| compound | space group | theory | remark | energy of mixing from Ca2Rh3Mg and Sr2Rh3Mg in the R-3m structure [meV/atom] |
|---|---|---|---|---|
| SrCaRh3Mg | R3m | TPSS | doubtful: it includes the strain energy of another functional's geometry | 8.038 |
| Sr$_{3}$CaRh$_{6}$Mg$_{2}$ | #160 | rev-vdW-DF2 | doubtful: it includes the strain energy of another functional's geometry | 4.888 |